Simulation summary

- MgPt2AuO6 in Cmmm: r2SCAN g(EF) 0.23 per eV per atom
- NbS3 in #11: r²SCAN+rVV10 g(EF) 0.29 per eV per atom
- AgZr3 in #44: r2SCAN g(EF) 1.04 per eV per atom
- Ru3Y2Ge in #166: r2SCAN g(EF) 0.71 per eV per atom